formula & case & functional & remark & reaction energy relative to isolated adsorbed species, without coadsorbate interactions [eV] \\
\hline
reaction Ir(cod)(Cp)* → Ir(cod)* + (Cp)* on Ir(111) & cod: 1,5-cyclooctadiene & r2SCAN+rVV10//rev-vdW-DF2 & this method puts whole depositions too far uphill & -3.17 \\